First-principles data

1. an O vacancy near the interface of amorphous SiO2 on monolayer MoS2, 4.1 Å into the amorphous SiO2 from interface 1, at a site bonded to 2 Si: r2SCAN+rVV10 (remark: one site in one model; one charge is only metastable; includes a wider rearrangement of the stack; the same calculation in HSE06 missed its lab check) transition level above valence band of monolayer MoS2 (+2/0) -0.70 eV